Calculated properties

Zr2NbMoN4 (space group Pmm2), neutral Zr-on-Nb antisite, 32-atom cell, from the pure elements by PBE (remark: doubtful: it includes the strain energy of another functional's geometry) -> formation enthalpy -1.01 eV
InAl3N4 (indium aluminum nitride) (space group Cm), neutral N vacancy (site 1 of 4), relative to the pure elements, supercell of 32 atoms by PET-OMat-S (machine-learned potential) -> formation enthalpy 2.04 eV
rutile germania (space group P4_2/mnm), neutral interstitial Li atom, O-rich environment, 24 atoms per supercell by PBEsol -> formation enthalpy 0.40 eV
BeCo (space group Pm-3m), neutral Co-on-Be antisite, 32-atom cell, Co-rich by PET-OMat-S (machine-learned potential) -> formation enthalpy 0.63 eV
GaBPAs (space group R3m), neutral P interstitial, 28-atom cell, from the pure elements by r2SCAN (remark: doubtful: it includes the strain energy of another functional's geometry) -> formation enthalpy 1.83 eV
NaH6TeO6F (space group R3), neutral interstitial H, relative to the pure elements, supercell of 30 atoms by PBE+D4 (remark: doubtful: it includes the strain energy of another functional's geometry) -> formation enthalpy -0.63 eV
InGa2AlP4 (indium gallium aluminum phosphide) (space group Amm2), neutral In-on-Al antisite defect, relative to the pure elements, supercell of 32 atoms by PBEsol+D3(BJ) (remark: doubtful: it includes the strain energy of another functional's geometry) -> formation enthalpy 0.67 eV
Si2CGe (space group P3m1), neutral Ge vacancy (site 1 of 3), 36-atom cell, from the pure elements by revPBE (remark: doubtful: it includes the strain energy of another functional's geometry) -> formation enthalpy -0.79 eV
cadmium(II) chloride (CdCl2), neutral Cl vacancy in a sheet, biaxial ε∥ = +0.8%, cell size 36 atoms, Cl-rich chemical potentials by MACE-MPA-0 (machine-learned potential) -> formation enthalpy 2.68 eV
Ti2CN (space group R-3m), neutral C-on-N antisite defect, relative to the pure elements, supercell of 28 atoms by LDA -> formation enthalpy 2.50 eV
Sn2GeSi5 (space group Amm2), neutral Sn-on-Ge antisite defect, relative to the pure elements, supercell of 32 atoms by PET-OMat-S (machine-learned potential) -> formation enthalpy 0.53 eV
Zr4C3N (space group R-3m), neutral C vacancy (site 2 of 2), relative to the pure elements, supercell of 32 atoms by LDA (remark: doubtful: it includes the strain energy of another functional's geometry) -> formation enthalpy 1.48 eV
Zn6S2Se3Te (space group Pm), neutral S vacancy (site 2 of 2), relative to the pure elements, supercell of 24 atoms by LDA (remark: doubtful: it includes the strain energy of another functional's geometry) -> formation enthalpy 4.97 eV
2H-tungsten disulphide, neutral W vacancy, W-rich environment, 24 atoms per supercell by LDA (remark: doubtful: it includes the strain energy of another functional's geometry) -> formation enthalpy 6.69 eV
rhombohedral antimony, neutral vacancy, relative to the pure elements, supercell of 32 atoms by PBE (remark: doubtful: it includes the strain energy of another functional's geometry) -> formation enthalpy 0.96 eV; vs experiment: Sb (rhombohedral, R-3m): vacancy formation energy = 1.4 eV
AgBiS2 (space group R-3m), neutral Ag-on-Bi antisite, 28-atom cell, from the pure elements by PET-OMat-S (machine-learned potential) -> formation enthalpy 1.16 eV
HfSnSi2O8 (space group I-4m2), neutral Sn-on-Si antisite defect (site 2 of 2), relative to the pure elements, supercell of 36 atoms by rev-vdW-DF2 (remark: doubtful: it includes the strain energy of another functional's geometry) -> formation enthalpy 5.96 eV
AlNbN2 (aluminum niobium nitride) (space group R-3m), neutral N vacancy, relative to the pure elements, supercell of 28 atoms by LDA -> formation enthalpy 3.67 eV
BaB2S4 (space group Cc), neutral B-on-S antisite defect (site 1 of 4), relative to the pure elements, supercell of 28 atoms by PBEsol -> formation enthalpy 3.73 eV
HgZn3S4 (mercury zinc sulfide) (space group P3m1), neutral Hg-on-Zn antisite defect (site 1 of 6), relative to the pure elements, supercell of 48 atoms by PBEsol -> formation enthalpy 1.31 eV
Zn4TeSe2S (space group P-42m), neutral interstitial Zn, relative to the pure elements, supercell of 32 atoms by PBEsol -> formation enthalpy 2.78 eV
vacancy-ordered double perovskite caesium hafnium iodide, neutral Cs vacancy, relative to the pure elements, supercell of 36 atoms by PET-OMat-S (machine-learned potential) -> formation enthalpy 3.26 eV
YScTa2Ga4As4 (space group C222), neutral Ta vacancy, relative to the pure elements, supercell of 24 atoms by PET-MAD-S 1.6 (machine-learned potential) -> formation enthalpy 2.06 eV
RuCuAl (space group Fmmm), neutral Cu vacancy, 24-atom cell, from the pure elements by PBE -> formation enthalpy 0.58 eV